{"formula": "fully H-terminated diamond (111), i.e. one H atop each top-layer C", "case": "ordered monolayer of the alkyne C12H5F17 (C-H* + R-C≡CH → C-CH=CHR*, R = 1H,1H,2H,2H-perfluorodecyl)", "xc": "BEEF-vdW on rev-vdW-DF2 geometries", "remark": "this kind of calculation missed its lab check", "optimal packing density among 2.61, 3.04 and 3.65 (lowest energy per molecule) [molecules/nm²]": 3.04}
{"formula": "unmodified HfO2(-111) in the monoclinic phase", "case": "ordered monolayer of the phosphonic acid C7H9O3P (R-PO(OH)2 → RPO3H* + H*, R = benzyl, H* on a surface anion)", "xc": "BEEF-vdW on rev-vdW-DF2 geometries", "remark": "this kind of calculation missed its lab check; at one density or more, a proton has passed between the heads, so the equation gives their average form; at one density or more, protons moved, so the layer isn't quite the equation's product", "packing density with the lower energy per molecule (2.29 vs. 4.58) [molecules/nm²]": 2.29}
{"formula": "Al(111) (clean surface)", "case": "ordered monolayer of the phosphonic acid C11H25O4P (R-PO(OH)2 → RPO3H* + ½ H2, R = 11-hydroxyundecyl)", "xc": "r²SCAN+rVV10 on rev-vdW-DF2 geometries", "remark": "this kind of calculation missed its lab check", "optimal packing density among 3.63, 4.15 and 4.84 (lowest energy per molecule) [molecules/nm²]": 4.15}
{"formula": "clean GaN(10-10)", "case": "ordered monolayer of the sulfonic acid C6H6O3S (R-SO3H → RSO3* + H*, R = phenyl, H* on a surface anion)", "xc": "rev-vdW-DF2", "remark": "this kind of calculation missed its lab check", "optimal packing density among 2.43, 3.04 and 4.06 (lowest energy per molecule) [molecules/nm²]": 3.04}
{"formula": "Ta(110) (clean surface)", "case": "ordered monolayer of the sulfonic acid C6H6O3S (R-SO3H → RSO3* + ½ H2, R = phenyl)", "xc": "rev-vdW-DF2", "remark": "this kind of calculation missed its lab check; at one density or more, a packing with broken molecules is lower, so the layer may not last; at one density or more, a ring has leant over, and binds through its carbons", "optimal packing density among 3.72, 4.35 and 5.21 (lowest energy per molecule) [molecules/nm²]": 3.72}
{"formula": "Pt(111) (clean surface)", "case": "ordered monolayer of the carboxylic acid C13H26O2 (R-COOH → RCOO* + ½ H2, R = dodecyl)", "xc": "r²SCAN+rVV10 on rev-vdW-DF2 geometries", "remark": "this kind of calculation missed its lab check", "optimal packing density among 3.75, 4.28 and 5 (lowest energy per molecule) [molecules/nm²]": 4.28}
{"formula": "clean MgO(100)", "case": "ordered monolayer of the thiol C6H6S (R-SH → RS* + H*, R = phenyl, H* on a surface anion)", "xc": "optB88-vdW on rev-vdW-DF2 geometries", "remark": "this kind of calculation missed its lab check; at one density or more, protons moved, so the layer isn't quite the equation's product", "optimal packing density among 3.25, 3.79 and 4.55 (lowest energy per molecule) [molecules/nm²]": 4.55}
{"formula": "clean RuAl(110)", "case": "ordered monolayer of the amine C6H7N (R-NH2 → RNH2*, R = phenyl)", "xc": "rev-vdW-DF2", "remark": "this kind of calculation missed its lab check; r2SCAN+rVV10's magnetism here may be an artefact; at one density or more, a ring has leant over, and binds through its carbons", "packing density with the lower energy per molecule (3.19 vs. 3.99) [molecules/nm²]": 3.19}
{"formula": "bare Rh(111)", "case": "ordered monolayer of the alcohol C8H18O (R-OH → RO* + ½ H2, R = octyl)", "xc": "optB88-vdW on rev-vdW-DF2 geometries", "remark": "this kind of calculation missed its lab check", "optimal packing density among 4.02, 4.6 and 5.36 (lowest energy per molecule) [molecules/nm²]": 4.02}
{"formula": "Ir(111) (clean surface)", "case": "ordered monolayer of the thiol C6H5F9S (R-SH → RS* + ½ H2, R = 1H,1H,2H,2H-perfluorohexyl)", "xc": "BEEF-vdW on rev-vdW-DF2 geometries", "remark": "this kind of calculation missed its lab check", "optimal packing density among 2.24, 2.62 and 3.14 (lowest energy per molecule) [molecules/nm²]": 2.62}
{"formula": "clean ZrN(100)", "case": "ordered monolayer of the carboxylic acid C19H38O2 (R-COOH → RCOO* + ½ H2, R = octadecyl)", "xc": "rev-vdW-DF2", "remark": "this kind of calculation missed its lab check", "optimal packing density among 3.18, 3.82 and 4.77 (lowest energy per molecule) [molecules/nm²]": 3.82}
{"formula": "bare WC(0001), ending in W", "case": "ordered monolayer of the carboxylic acid C7H6O2 (R-COOH → RCOO* + ½ H2, R = phenyl)", "xc": "BEEF-vdW on rev-vdW-DF2 geometries", "remark": "this kind of calculation missed its lab check; at one density or more, a carboxylate has bent over, and binds through its carbon too; at one density or more, a ring has leant over, and binds through its carbons", "optimal packing density among 3.42, 3.9 and 4.55 (lowest energy per molecule) [molecules/nm²]": 4.55}